Ga1 Zr2(101) (I4/mcm), thickness t = 10.5 Å
functional: GGA-PBE
remark: doubtful: it includes the strain energy of another functional's geometry
surface energy: 1.66 J/m²

ordered Mg0.5Cd0.5S(11-20) (P3m1), thickness t = 8.2 Å
functional: PET-OMAD-S (machine-learned potential)
surface energy: 0.47 J/m²

ordered CdS0.5Se0.5(11-20) (P3m1), thickness t = 6.4 Å
functional: GGA-PBE
surface energy: 0.28 J/m²

Al1 Bi1 V1(0001) (P3_112), thickness t = 12.1 Å
functional: vdW-DF-cx
remark: doubtful
surface energy: 0.93 J/m²

ordered ZnSe0.5S0.5(100) (Pmn2_1), thickness t = 3.9 Å
functional: GGA-PBEsol
surface energy: 0.36 J/m²

Co2 Ni1 Si6(100) (Immm), thickness t = 7.6 Å
functional: GGA-PBE
surface energy: 1.58 J/m²

Ge1 Ni1 Ti1(100) (Pnma), thickness t = 9.3 Å
functional: PET-OMat-S (machine-learned potential)
surface energy: 1.95 J/m²

CoAlO3 (R-3), (0001) surface, 8.6 Å film
functional: TPSS
remark: doubtful: it includes the strain energy of another functional's geometry
surface energy: 1.55 J/m²

ordered Ge0.5Si0.5O2(110) (C222_1), thickness t = 5.1 Å
functional: GGA-PBE
surface energy: 0.53 J/m²

MoGeSi (Pmn21), (100) surface, 3.4 Å film
functional: PET-OMat-S (machine-learned potential)
surface energy: 1.72 J/m²

Sn3 Y1(111) (Pm-3m), thickness t = 13.3 Å
functional: optB86b-vdW
surface energy: 0.64 J/m²

Au1 Pd1 Sn8(010) (C222), thickness t = 17.3 Å
functional: vdW-DF-cx
remark: doubtful: it includes the strain energy of another functional's geometry
surface energy: 0.66 J/m²

Cu3Au-type TiPt3(111), thickness t = 9.0 Å
functional: optB88-vdW
remark: doubtful: it includes the strain energy of another functional's geometry
surface energy: 2.00 J/m²

Hf2 Ni3 Si4(110) (Cmce), thickness t = 7.2 Å
functional: GGA-PBEsol
surface energy: 2.18 J/m²

fcc indium metal(311), thickness t = 9.7 Å
functional: r²SCAN+D4
surface energy: 0.45 J/m²
observed: In (I4/mmm): mean surface energy = 0.674 J/m² (high temperature, near melting point)

ordered SnSi1.5Ge0.5C2(11-20) (P3m1), thickness t = 6.9 Å
functional: GGA-PBEsol
remark: doubtful: it includes the strain energy of another functional's geometry
surface energy: 1.28 J/m²

B27 titanium monosilicide(010), thickness t = 5.4 Å
functional: r2SCAN meta-GGA
surface energy: 1.99 J/m²

wurtzite cadmium(II) selenide(10-10), thickness t = 7.4 Å
functional: PET-OMAD-S (machine-learned potential)
surface energy: 0.29 J/m²

ordered Sn0.5Ge0.5N(010) (Ima2), thickness t = 11.5 Å
functional: SCAN
remark: doubtful: it includes the strain energy of another functional's geometry
surface energy: 1.21 J/m²

ordered Hg0.5Zn0.5Te(11-20) (R3m), thickness t = 6.7 Å
functional: GGA-PBEsol
surface energy: 0.24 J/m²

Ir1 Mn3(10-10) (P6_3/mmc), thickness t = 8.9 Å
functional: GGA-PBE
remark: doubtful
surface energy: 2.75 J/m²

Ga3 Sn1(010) (Cm), thickness t = 10.5 Å
functional: PET-OMat-S (machine-learned potential)
surface energy: 0.26 J/m²

gold(001), thickness t = 14.6 Å
functional: EAM (force field)
surface energy: 0.92 J/m²
observed: Au (fcc, Fm-3m): mean surface energy = 1.4 J/m²

C1 Mg2 O1 Sr1(11-20) (P3m1), thickness t = 5.6 Å
functional: MACE-MPA-0+D3(BJ) (machine-learned potential)
surface energy: 1.17 J/m²